- Ge₃Pb₃C₄ [R3m, no. 160]: SevenNet-l3i5 (machine-learned potential) (remark: doubtful: it relaxed to a cell whose proportions differ from the given one's by over 8%) ΔHf 1.13 eV/atom
- Ti₅NbC₂As₂ [Amm2, no. 38]: r2SCAN ΔHf -1.01 eV/atom
- BSeS [P-1, no. 2]: RPA@r2SCAN ΔHf -0.34 eV/atom
- lutetium tantalate [I4₁/amd, no. 141]: PBEsol ΔHf -3.16 eV/atom
- In₂Al₂NAs₃ [P3m1, no. 156]: HSE06 (remark: doubtful: it includes the strain energy of another functional's geometry) ΔHf -0.28 eV/atom
- C8H7AsO2 [P21]: HSE06+D3(BJ) (remark: doubtful: it includes the strain energy of another functional's geometry) ΔHf -0.08 eV/atom
- Fe2Ir5Si [Pbam]: HSE06 (remark: not the ground state) ΔHf -0.43 eV/atom
- LaLuAl₂O₆ [P4/mmm, no. 123]: rev-vdW-DF2 (remark: doubtful: it includes the strain energy of another functional's geometry) ΔHf -3.46 eV/atom